When SrMg3SnN4 [Cm] (+2.25% biaxial strain in the (001) plane) is calculated with HSE06 hybrid DFT, the distance from Sr to its farthest first-shell neighbor is 2.747 angstrom and the lattice strain Δd/d_0 of the (001) planes is -2.359 %.